Simulation summary

crystal	system	method	remark	result
β-phase Ga₂O₃ (C2/m) doped on O sites to Cl/(Cl + O) = 1.67 at.% (9.5×10²⁰ Cl atoms/cm³)	periodic array of neutral dopants, site beside 3 Ga (1 of them tetrahedral), at the undoped r2SCAN lattice, no spin-orbit coupling	HSE06 on r2SCAN geometries	not checked against measurements	Fermi level above the conduction band edge (undoped host with as many electrons in rigid bands) 1.044 eV; density of states at the Fermi level (undoped host with as many electrons in rigid bands) 1.7e+21 per eV per cm³
In2O3 (Ia-3) with Cl on 2.08% of the O sites (9.5×10²⁰ cm⁻³)	periodic array of neutral dopants, at the undoped r2SCAN lattice, no spin-orbit coupling	TASK on r2SCAN geometries	not checked against measurements	Fermi level above the conduction band edge (undoped host with as many electrons in rigid bands) 1.110 eV; density of states at the Fermi level (undoped host with as many electrons in rigid bands) 1.6e+21 per eV per cm³
Bi-doped Si₃Ge (P-4m2, 2.08% of Ge sites substituted, 2.5×10²⁰ cm⁻³)	chemically ordered alloy, periodic neutral impurities, r2SCAN lattice of the undoped host, spin-orbit coupling neglected	LAK on r2SCAN geometries	not checked against measurements	Fermi level above the conduction band edge (undoped host with as many electrons in rigid bands) 0.226 eV; density of states at the Fermi level (undoped host with as many electrons in rigid bands) 2.7e+21 per eV per cm³
SnO2 (P42/mnm) with H on 2.08% of the O sites (1.1×10²¹ cm⁻³)	periodic array of neutral dopants, at the undoped r2SCAN lattice, no spin-orbit coupling	LAK on r2SCAN geometries	not checked against measurements; the Fermi level is uncertain	Fermi level above the conduction band edge 0.886 eV